{"compound": "VTaS4", "space_group": "P2/c", "method": "GGA-PBEsol", "enthalpy of formation [eV atom⁻¹]": -0.94}
{"compound": "CrPt6P", "space_group": "P4/mmm", "method": "GGA-PBEsol", "enthalpy of formation [eV atom⁻¹]": -0.07}
{"compound": "monoclinic MoPt3S8", "space_group": "C2/m, #12", "method": "r2SCAN+rVV10", "enthalpy of formation [eV atom⁻¹]": -0.50}
{"compound": "monoclinic Ir3Ni3Cu", "space_group": "Cm, #8", "method": "GGA-PBEsol", "enthalpy of formation [eV atom⁻¹]": 0.06}
{"compound": "hexagonal GaBN2", "space_group": "P-6m2, #187", "method": "MACE-MPA-0 (machine-learned potential)", "remark": "doubtful: it includes the strain energy of another functional's geometry", "enthalpy of formation [eV atom⁻¹]": 0.09}
{"compound": "orthorhombic Be2HgSSe2", "space_group": "Cmc21, #36", "method": "HSE06", "enthalpy of formation [eV atom⁻¹]": -0.73}
{"compound": "cubic ScIr2Cd", "space_group": "Fm-3m, #225", "method": "GGA-PBEsol", "enthalpy of formation [eV atom⁻¹]": -0.36}
{"compound": "NaInPH", "space_group": "P63mc", "method": "AM05", "remark": "doubtful: it includes the strain energy of another functional's geometry", "enthalpy of formation [eV atom⁻¹]": -0.24}